Al2 Lu3 N1 Y3 in Fmm2 / r²SCAN (remark: without LO-TO splitting) / maximum zone-center phonon frequency (no LO-TO splitting): 412 cm-1